Computed values

Si(111), with one Cl on each top Si atom, O atom (in O2Ru; bonded to Ru, and to Si of the surface) of reacted RuO4 (split into ClO2Ru (with Cl from the slab, on Si) and 2 × O (on Si)), coverage 0.87 per nm² by PBEsol ΔSCF on r2SCAN+rVV10 geometries (remark: not checked against measurements; other products may be lower; less sure, as electrons probably drifted into a level that the hole pulls down) → chemical shift ΔE_b of the oxygen 1s binding energy relative to oxygen bonded to ruthenium in RuO₄ vapour -2.79 eV
O vacancy close to the Si(001)/Si₄O₅N₂ interface, at a depth of 1.5 Å in amorphous Si₄O₅N₂ from interface 1 by HISS (remark: one site in one model; shallow levels aren't counted) → stable defect charge state q from VBM to CBM of Si 0.00 e
NbAl₃ (space group I4/mmm), Co replacing Nb, rich limits from the elemental reference phases or the onset of spontaneous vacancy formation, neglecting secondary compound phases by r2SCAN meta-GGA (remark: not checked against measurements) → Co impurity formation energy in the Nb-rich limit, referenced to bulk Co 1.97 eV, Co impurity formation energy in the Al-rich limit, referenced to bulk Co 0.04 eV
hydroxylated α-Al2O3(1-102), with 4.1 terminal OH and 4.1 bridging OH per nm², band of the rock of CH3 bonded to Si (mixed with the antisymmetric Si-C stretch of CH3 bonded to Si; the 2nd highest in wavenumber of 3 such; 2 modes per cell) at the reacting site after the step O-H* + SiMe3(NMe2) → O-SiMe3* + HNMe2, 1.2 nm² cell by r2SCAN+rVV10 (remark: such values missed their lab check in r2SCAN+rVV10; the product may have lower forms) → intensity-weighted ⟨ν̃_harm⟩ 753 cm^-1, harmonic frequency of the deuterated isotopologue (D replacing H) 616 cm^-1
wet chemical oxidation of the Ge-Si bond in SiGe (cluster model Ge(SiH₃)(OH)₂-SiH₃) by HO₂⁻ in water, reactants plus 2 explicit H2O, etchant conc. 1 M, multistep oxidative route by PBE0-D3(BJ)/SMD//B3LYP-D4 (remark: this method missed its lab check; ωB97M-V's barriers for Ge and SiGe are far above those from measured etch rates) → activation free energy at 25 °C (largest rise from the reactants or any earlier minimum, on or off the pathway) 45.0 kJ mol⁻¹, decadic logarithm of the Eyring–Polanyi rate per bond in s⁻¹ at 25 °C with etchant at 1 mol dm⁻³ 4.9
amorphous In2O3, O atom (bonded to 3 In; 3.56 Å from the defect) at an O vacancy with one H 2.5 Å away (charge -1; as H on metal; the missing O was bonded to 3 In; the metals nearest to the vacant site are In at 1.7 Å, In at 2.0 Å, In at 2.5 Å, In at 3.3 Å and In at 4.0 Å) by HSE06 on r2SCAN geometries (remark: such values missed their lab check; a learned potential made the glass; it may ionize in a larger cell; metals trap two of the electrons, and in HSE06 such forms are almost never as stable as charge +1) → C_Q(¹⁷O) 5.50 MHz
CHCHCCHCHCHCCO_ads on rhodium (100) by rev-vdW-DF2 → d(C_ads–Rh_surf), shortest 2.00 Å, d_max(C-C) within the adsorbate 1.47 Å, internal C-O bond length of the adsorbate 1.23 Å
Cl adatom on the mixed Ru/Si-terminated (110) surface of CsCl-type RuSi with 14.4 F per nm² preadsorbed, surface cell area 0.97 nm² by r2SCAN+rVV10//rev-vdW-DF2 (remark: the same calculation in rev-vdW-DF2 missed its lab check on clean surfaces; the surface itself rearranges; the layer rearranges into a lower form than its reference; an adsorbed state may be short-lived; the layer has a lower arrangement that the search missed; the search may have missed a lower arrangement of the layer; may include a further rebuilding of the surface; the layer is metastable) → adsorption energy (negative values indicate binding) -2.12 eV
amorphous 2:3:1 indium-gallium-zinc oxide, O atom (of a hydroxyl; neighbours Ga at 2.10 Å (which has 6 O), In at 2.29 Å (6 O), Zn at 2.32 Å (5 O); H at 0.989 Å; 0.99 Å from the defect) at interstitial H (charge +1; as a hydroxyl; nearest metals Ga at 2.5 Å, Zn at 2.6 Å, Zn at 2.8 Å, In at 2.9 Å and In at 2.9 Å) by HSE06 ΔSCF on r2SCAN geometries (remark: a learned potential made the glass; without the cell's charged background, about 0.2 eV higher per unit of positive charge) → O 1s XPS binding energy shift vs. the mean over O atoms in the defect-free film 0.89 eV
amorphous In-Ga-Zn oxide (In:Ga:Zn = 3:1:1), O atom (bonded to 3 In and 1 Zn; 3.84 Å from the defect) at an O vacancy holding one H (charge +1; as H on metal; the missing O was bonded to 2 In and 2 Zn; nearest metals Zn at 1.9 Å, Zn at 1.9 Å, In at 2.1 Å, In at 2.5 Å and Zn at 3.7 Å) by r2SCAN meta-GGA (remark: such values missed their lab check; a learned potential made the glass) → C_Q(¹⁷O) -1.46 MHz, EFG asymmetry parameter η 0.46
amorphous 4:1:1 indium-gallium-zinc oxide, O atom (bonded to 3 In; to 4 In without the defect; 3.28 Å from the defect) at interstitial H (charge -1; as a hydroxyl; nearest metals Zn at 2.4 Å, In at 2.5 Å, Zn at 2.7 Å, In at 2.8 Å and In at 3.0 Å) by r2SCAN meta-GGA (remark: not checked against measurements; a learned potential made the glass; it may ionize in a larger cell; metals trap two of the electrons, and in HSE06 such forms are almost never as stable as charge +1; without the cell's charged background, about 0.2 eV higher per unit of positive charge; with the core hole its sign may differ) → initial-state oxygen 1s core-electron binding energy minus its mean value in the film without defects 0.04 eV, initial-state chemical shift of the O 1s XPS binding energy from the same atom's defect-free value -0.27 eV
α-cristobalite SiO₂(101) surface with 4.9 single silanol groups per nm², band of the Hf-O stretch of OH bonded to Hf (mixed with the bend of OH bonded to Hf; the 2nd highest in wavenumber of 3 such; one mode per cell) at the reacting site before the step Hf-O-H* + AlMe3 → Hf-O-AlMe2* + CH4 (earlier: HfCl4 binds at O-H and loses Cl as HCl, then H2O replaces the grafted group's Cl with OH, releasing HCl (three times)), cell area 1.6 nm² by rev-vdW-DF2 (remark: not checked against measurements; less sure, as it couples to atoms that were held) → IR intensity per cell with the field normal to the surface 1.1 km/mol
substitutional tungsten (W_Zn) with additional hydrogen near the a-HfO₂/a-InGaZn₄O₇ heterointerface, at a depth of 2.7 Å in amorphous InGaZn₄O₇ from interface 1 by HSE06 hybrid DFT (remark: one site in one model) → total spin moment in charge state +3 0.00 μB
AlCl₃(a) → AlCl₂(a) + Cl(a) on Al-terminated Al₃Ti(110) predosed to a coverage of 17.9 Ti atoms/nm², surface cell area 1.4 nm² by harmonic transition-state theory on optB88-vdW//rev-vdW-DF2 (remark: the same calculation in rev-vdW-DF2 missed its lab check on clean surfaces' barriers; the surface itself rearranges; the program warned about an electronic state; an adsorbed state may be short-lived; it may split as it lands; may be too fast, as any rise to the separated fragments isn't counted) → log10 of the forward rate constant in s⁻¹ at 200 °C 11.9, log10 of the forward rate constant in s⁻¹ at 300 °C 12.0, log10 of the forward rate constant in s⁻¹ at 400 °C 12.1
Ge-substituted AlAs (F-43m, 3.12% Ge occupancy on the As site, 6.8×10²⁰ cm⁻³), neutral dopants in a periodic supercell, undoped r2SCAN lattice parameters, without SOC by r2SCAN meta-GGA (remark: the same calculation in HSE06 missed its lab check) → calculated ΔE_g (undoped host, same hole density, jellium background) 0.025 eV, m*_h,opt of the undoped host at matched carrier density with jellium compensation 0.554 m_0, unscreened plasma frequency ħω_p (undoped host, same hole density, compensating jellium) 1.30 eV
V_O near the interface of m-HfO₂ (001) over amorphous SiO₂, 0.5 Å into the monoclinic HfO2 from interface 2, total charge 0, reaction: the O vacancy + H2 → 2 H on its cations by r2SCAN + harmonic transition-state theory (remark: one path at one site in one model; only H's modes are counted, with one too many at the saddle; no tunnelling; not checked against measurements) → kinetic isotope effect on the reverse rate constant, k_H/k_D, at 125 °C 0.5, kinetic isotope effect on the reverse rate constant, k_H/k_D, at 400 °C 0.6
reaction HfCp2NCl* + H* → HfCp2N* + HCl* on Hf/N-terminated HfN(100) by optB88-vdW//rev-vdW-DF2 (remark: the same calculation in rev-vdW-DF2 missed its lab check; a much lower path may exist; only an estimate, as no saddle converged; a reactant or product has no intact minimum) → ΔE‡ from the separately adsorbed reactants 3.60 eV
sublimation In2(C4H7O3)2(Me)4(s) → In2(C4H7O3)2(Me)4(g) (C4H7O3 has SMILES COC(=O)C(C)[O-]), molecular crystal, space group P1, 1 formula unit per primitive cell by rev-vdW-DF2 (remark: this method missed its lab check on differences between like compounds) → zero-point energy change on sublimation -5.0 kJ mol⁻¹
ZnO, Ag replacing Zn adjacent to N replacing O, charge +1, spin 1/2, about Cs symmetry, nucleus: Zn with 3 O at 1.94 to 1.96 Å, 3.09 Å from the atom with the most spin, mean of 2 alike by DD-PBE0 on HSE06 geometries (remark: this charge is never the stable one; the ground state is unsure) → ⁶⁷Zn quadrupolar coupling constant C_Q 29.6 MHz, atomic spin population (Voronoi partitioning) -0.087 electrons
ligand swap between SiH₂I₂ and Si(CH₃)₃(N(CH₃)₂) in the gas phase, forming SiHI₂N(CH₃)₂ + SiH(CH₃)₃ by PW6B95-D3(BJ)//ωB97X-D3(BJ) (remark: not checked against measurements) → enthalpy barrier at 298 K with respect to the free reactants on the singlet potential energy surface 80.2 kJ mol⁻¹
KTaO3 (space group Pm-3m), cubic perovskite structure, in tension along [100], other stresses relaxed by r2SCAN meta-GGA (remark: past the first instability in r2SCAN) → volume change at 1% tensile strain 0.7 %, volume change at 2.5% tensile strain 1.7 %, volume change at 5% tensile strain 3.5 %, volume change at 7.5% tensile strain 5.4 %, volume change at 10% tensile strain 7.3 %, volume change at 12.5% tensile strain 9.2 %
interstitial oxygen near the interface between amorphous Al₂O₃ and the underlying amorphous InGaZn₄O₇, 4.4 Å into the amorphous Al2O3 from interface 1, bonded to 3 Al at charge +2, bonded to 4 Al at charge -2, Fermi level at the VBM of amorphous InGaZn4O7, against O2 molecules by HISS (remark: one site in one model; not checked against measurements) → E_f (q = -1) 3.80 eV, E_f (q = -2) 4.88 eV
the reaction H2* → 2 H* on Al/Ir-terminated IrAl(110) precovered with 11.7 H per nm², 1.02 nm² cell by rev-vdW-DF2 (remark: this method missed its lab check on clean surfaces' barriers; the clean surface's value is doubtful; it binds differently on the clean surface) → transition-state energy relative to that on the clean surface, both referenced to the gas phase 0.88 eV
amorphous ternary oxide containing indium and gallium in a mole ratio of 1 to 5, O atom (neighbours Ga at 1.85 Å (which has 4 O), Ga at 1.88 Å (4 O), Ga at 1.97 Å (4 O); 2.48 Å from the defect) at an O vacancy (charge +2; the missing O was bonded to 4 Ga; nearest metals Ga at 2.1 Å, Ga at 2.3 Å, Ga at 2.4 Å, Ga at 2.7 Å and Ga at 3.1 Å) by HSE06 ΔSCF on r2SCAN geometries (remark: not checked against measurements; a learned potential made the glass; includes a lasting rearrangement of the glass; without the cell's charged background, about 0.2 eV higher per unit of positive charge) → O 1s XPS binding energy shift vs. the mean over O atoms in the defect-free film 0.83 eV
amorphous In-Ga oxide (In:Ga = 1:2), O atom (bonded to 1 In and 2 Ga; 2.67 Å from the defect) at an O vacancy holding two H (charge +2; as one H on metal and a hydroxyl; the missing O was bonded to 2 In and 1 Ga; nearest metals Ga at 1.9 Å, In at 2.3 Å, In at 2.4 Å, In at 3.4 Å and Ga at 3.5 Å) by r2SCAN meta-GGA (remark: not checked against measurements; a learned potential made the glass; includes a lasting rearrangement of the glass; without the cell's charged background, about 0.2 eV higher per unit of positive charge; with the core hole its sign may differ) → initial-state oxygen 1s core-electron binding energy minus its mean value in the film without defects 0.28 eV, initial-state chemical shift of the O 1s XPS binding energy from the same atom's defect-free value -0.06 eV
P-segregated Ru(0001)/TiN(001) coincidence interface, interfacial solute density of one atom per 1.01 nm², 16:11 surface cells in coincidence at 4.3°, TiN side strained by 3.1% and -0.2% by r2SCAN meta-GGA (remark: not checked against measurements; an idealized interface, with no sites tried inside the TiN) → segregation energy at the most stable site, relative to a substitutional site in bulk Ru (negative = favorable segregation) -2.04 eV
F-covered monoclinic ZrO₂(1̄11), 18.0 F atoms/nm², reaction Zr* + 4 F* + 4 SiCl4(g) → Zr vacancy + ZrCl4(g) + 4 SiFCl3(g) at a top Zr atom (originally bonded to 6 F; already out on the surface, 6.4 Å from its lattice site), on a reconstructed surface, cell area 1.33 nm² by r2SCAN+rVV10 (remark: this method missed its lab check on which materials etch; the surface has many rebuilt forms, and lower ones may exist; the surface is metastable, as it has a lower form) → overall reaction energy per atom removed 1.14 eV
W(CO)₆ on the Ge(100)-(2×1):H surface, one H on every dimer atom, coverage 0.78 × 10¹⁴ cm⁻², molecular state by HSE06-D3//r2SCAN+rVV10 (remark: not checked against measurements) → E_ads (negative for stable adsorption) -0.61 eV
additional molybdenum atom in the amorphous TeO₂ matrix, in the +3 charge state, mean over the most stable site of each cell by r2SCAN meta-GGA (remark: this method missed its lab check; a learned potential made the glass) → nearest-neighbour distance from Mo 1.72 Å
the transition state of the gas-phase protolysis Sn(CH3O)2(CH3)2 + CH3OH → Sn(CH3O)3(CH3) + CH4, singlet path by ωB97X-D3(BJ) → d(Sn–C) of the breaking bond 2.42 Å, Mayer bond order for the Sn-C bond being cleaved 0.62, d(H–O) of the breaking bond 1.18 Å, Mayer bond order for the H-O bond being cleaved 0.47, Sn···O separation in the nascent bond 2.14 Å, Sn–O Mayer bond order (forming bond) 0.47
tetragonal (P42/nmc) Hf₀.₇₅Zr₀.₂₅O₂ doped with 6.25 at.% Ti (cation basis), zero pressure, one Hf₂₃Zr₇Ti₂O₆₄ SQS by r2SCAN+rVV10 → CN_eff(O) 3.1, mean bond length around O 2.112 Å
hexagonal La₂O₃ (space group P3̄m1), C replacing O, spin magnetic moments of 1 and 2 μB in charge states +1 and 0, respectively, metastable in charge state +1 by HSE06 hybrid DFT (remark: one charge is never the lowest (negative U); a lower electronic state was found) → charge-state transition level (0/+1) referenced to the VBM 1.73 eV, charge-state transition level (0/+1) under the CBM 3.51 eV